crystal	method	remark	result	experiment
Ar(110) [Fm-3m]/BaSb2O6(10-11) [P-31m] heterojunction	r²SCAN+rVV10 with HSE06 band edges	-	hole barrier from Ar into BaSb2O6 -2.56 eV; electron barrier from BaSb2O6 into Ar 2.99 eV	-
CdS(10-10) [P6_3mc]/MgSiAs2(110) [I-42d] heterojunction	r²SCAN+rVV10 with HSE06 band edges	-	hole barrier from CdS into MgSiAs2 -0.896 eV; electron barrier from MgSiAs2 into CdS -0.461 eV	-
PbI2(0001) [P6_3mc] [4H polytype]/KBiS2(10-14) [R-3m] heterojunction	r²SCAN+rVV10 with HSE06 band edges	-	hole barrier from PbI2 into KBiS2 -1.34 eV; electron barrier from KBiS2 into PbI2 -0.835 eV	-
BaO(100) [Fm-3m]/CsO(011) [Immm] heterojunction, coincidence cell 2	r²SCAN+rVV10 with HSE06 band edges	-	hole barrier from BaO into CsO -1.27 eV; electron barrier from CsO into BaO -1.27 eV	-
Bi2SiO5(100) [Cmc2_1]/CuBSe2(101) [I-42d] heterojunction	r²SCAN+rVV10 with HSE06 band edges	-	hole barrier from Bi2SiO5 into CuBSe2 -2.66 eV; electron barrier from CuBSe2 into Bi2SiO5 -1.26 eV	-
Fm-3m BaF2(110) on Fd-3m La2Hf2O7(110)	r²SCAN+rVV10 with HSE06 band edges	-	hole barrier from BaF2 into La2Hf2O7 -2.52 eV; electron barrier from La2Hf2O7 into BaF2 0.413 eV	-
F-43m ZnS(110) on F-43m GaP(110)	r²SCAN+rVV10 with HSE06 band edges	-	hole barrier from ZnS into GaP -1.09 eV; electron barrier from GaP into ZnS 0.0994 eV	the interface of ZnS with GaP: valence band offset 0.83 eV (GaP's edge is the higher)
BaO(100) [Fm-3m]/TbN(100) [Fm-3m] heterojunction	r²SCAN+rVV10 with HSE06 band edges	4f levels left out	hole barrier from BaO into TbN -1.42 eV; electron barrier from TbN into BaO 1.08 eV	-
AlN(11-20) [P6_3mc]/ScAl3N4(010) [Cm] [wurtzite (11-20)] heterojunction	r²SCAN+rVV10 with HSE06 band edges	-	hole barrier from AlN into ScAl3N4 -0.105 eV; electron barrier from ScAl3N4 into AlN 0.499 eV	-
Fm-3m SrO(100) on R-3m MgCN2(01-12)	r²SCAN+rVV10 with HSE06 band edges	-	hole barrier from SrO into MgCN2 0.564 eV; electron barrier from MgCN2 into SrO 0.313 eV	-
MgTi2O5(110) [Cmcm]/BiVO4(010) [Pbcn] heterojunction	r²SCAN+rVV10 with HSE06 band edges	-	hole barrier from MgTi2O5 into BiVO4 -0.233 eV; electron barrier from BiVO4 into MgTi2O5 0.668 eV	-
F-43m InAs(110) on Pnma MoO3(100), fit 2	r²SCAN+rVV10 with HSE06 band edges	-	hole barrier from InAs into MoO3 1.99 eV; electron barrier from MoO3 into InAs -0.923 eV	-
Rb2PbCl6(100) [Fm-3m]/Si2N2O(110) [Cmc2_1] heterojunction	r²SCAN+rVV10 with HSE06 band edges	-	hole barrier from Rb2PbCl6 into Si2N2O -1.20 eV; electron barrier from Si2N2O into Rb2PbCl6 -5.57 eV	-
HfSiO4(110) [I4_1/amd]/ZrO2(110) [P2_1/c] heterojunction	r²SCAN+rVV10 with HSE06 band edges	-	hole barrier from HfSiO4 into ZrO2 -1.22 eV; electron barrier from ZrO2 into HfSiO4 0.871 eV	-
Pmc21 AlGaN2(100) [wurtzite (11-20)] on Cm ScAl3N4(010) [wurtzite (11-20)]	r²SCAN+rVV10 with HSE06 band edges	-	hole barrier from AlGaN2 into ScAl3N4 0.259 eV; electron barrier from ScAl3N4 into AlGaN2 -0.392 eV	-
Mg2SiO4(100) [Pnma]/PtS(110) [P4_2/mmc] heterojunction	r²SCAN+rVV10 with HSE06 band edges	-	hole barrier from Mg2SiO4 into PtS -3.20 eV; electron barrier from PtS into Mg2SiO4 2.01 eV	-
P-3m1 SnS2(0001) on Fm-3m NaBr(100)	r²SCAN+rVV10 with HSE06 band edges	-	hole barrier from SnS2 into NaBr -0.484 eV; electron barrier from NaBr into SnS2 -3.54 eV	-
GaP(110) [F-43m]/CuGaSe2(110) [I-42d] heterojunction	r²SCAN+rVV10 with HSE06 band edges	-	hole barrier from GaP into CuGaSe2 -0.194 eV; electron barrier from CuGaSe2 into GaP 0.655 eV	-
Pnnm CaCl2(100) on F-43m GaAs(110), fit 2	r²SCAN+rVV10 with HSE06 band edges	-	hole barrier from CaCl2 into GaAs -3.72 eV; electron barrier from GaAs into CaCl2 2.02 eV	-
ZnO(10-10) [P6_3mc]/ZnSiN2(100) [Pna2_1] heterojunction	r²SCAN+rVV10 with HSE06 band edges	-	hole barrier from ZnO into ZnSiN2 -0.721 eV; electron barrier from ZnSiN2 into ZnO -3.08 eV	-
InNbO4(010) [P2/c]/Te2O5(001) [P2_1] heterojunction	r²SCAN+rVV10 with HSE06 band edges	-	hole barrier from InNbO4 into Te2O5 0.203 eV; electron barrier from Te2O5 into InNbO4 1.74 eV	-
BaCl2(001) [Pnma]/GdNbO4(010) [C2/c] heterojunction	r²SCAN+rVV10 with HSE06 band edges	4f levels left out	hole barrier from BaCl2 into GdNbO4 0.591 eV; electron barrier from GdNbO4 into BaCl2 1.66 eV	-
NaMgF3(010) [Pnma]/CaTiO3(010) [Pnma] heterojunction	r²SCAN+rVV10 with HSE06 band edges	-	hole barrier from NaMgF3 into CaTiO3 -3.87 eV; electron barrier from CaTiO3 into NaMgF3 1.82 eV	-
SiO2(001) [P4_12_12]/HfO2(100) [P4_2/nmc] heterojunction, coincidence cell 3	r²SCAN+rVV10 with HSE06 band edges	-	hole barrier from SiO2 into HfO2 -0.903 eV; electron barrier from HfO2 into SiO2 0.348 eV	-